DFT results

formula	symmetry	case	method	result
tetragonal Cu2Y2O5	I41/amd, no. 141	-	r²SCAN+U	net magnetic moment μ 0.00 μB per atom
tetragonal AlFeAc2O6	P4/mbm, no. 127	-	r²SCAN+U	bulk elastic modulus 188 GPa
cubic PdSrSi	P213, no. 198	(100) surface	r2SCAN	E_vac − EF 3.23 eV
orthorhombic VCuRb2O4	Pnma, no. 62	-	r2SCAN	ΔHf -2.06 eV atom⁻¹